First-principles data

SevenNet-l3i5 (machine-learned potential) predicts that Ni₅CdP [P4/mmm] has a lowest optical phonon frequency at Γ (imaginary shown as negative) of 114.6 cm-1.

PET-OMAD-S (machine-learned potential) gives YSc₂As₃ [I4/mmm] a lowest optical phonon frequency at Γ (imaginary shown as negative) of 82.14 cm-1.

rVV10 predicts that NpO₂F₂ (neptunyl fluoride) [R-3m] (+3% uniaxial strain along [11-20]) has a lowest optical phonon frequency at Γ (imaginary shown as negative) of 88.11 cm-1.

HSE06+D3 predicts that C₂H₄P₄ [Cc] (at 3 GPa) has a lowest optical phonon frequency at Γ (imaginary shown as negative) of 45.76 cm-1.

PBEsol predicts that Sr3Nb2TiO9 [P-3m1] has a lowest optical phonon frequency at Γ (imaginary shown as negative) of 90.49 cm-1.

PBEsol gives T1-phase sodium niobate a lowest optical phonon frequency at Γ (imaginary shown as negative) of -155.2 cm-1, an ε∞ (isotropic average) of 6.285 and a long-wavelength index of refraction (isotropic average) of 2.507.

HSE06 predicts that Sc2YS [R-3m] has a lowest optical phonon frequency at Γ (imaginary shown as negative) of 82.27 cm-1.

PET-OMat-S (machine-learned potential) gives ErP (erbium phosphide) [P6₃/mmc] a lowest optical phonon frequency at Γ (imaginary shown as negative) of 63.87 cm-1.